First-principles data

* MnScF5 in C2/c: r2SCAN+U effective mass m_n* for electrons 2° away from the c axis 2.4 m_e, electron mass parallel to the b-axis 5.5 m_e, electron effective mass at 2° from the normal to the bc plane 7.6 m_e
* F₂K₉O₃₂Si₁₂Sm₃ in P1̄: r2SCAN 24 component of the elastic stiffness tensor in Voigt notation 11.5 GPa, 25 component of the elastic stiffness tensor in Voigt notation 1.6 GPa, 26 component of the elastic stiffness tensor in Voigt notation -6.5 GPa, 34 component of the elastic stiffness tensor in Voigt notation 8.9 GPa, 35 component of the elastic stiffness tensor in Voigt notation -8.1 GPa, 36 component of the elastic stiffness tensor in Voigt notation 1.9 GPa
* Br₆CrLi₂Tl in R3: r2SCAN+U+rVV10 ΔE_f -1.22 eV/atom
* FeGaRuO6 in P-31c, 99Ru Mössbauer spectrum: r2SCAN Ru isomer shift δ (vs. Ru metal) 0.26 mm/s, Ru Mössbauer quadrupole coupling constant e²qQ 0.56 mm/s, EFG tensor eigenvalue V_zz for Ru 7.20 ×10²¹ V/m², electric field gradient asymmetry η at the ruthenium nucleus 0.00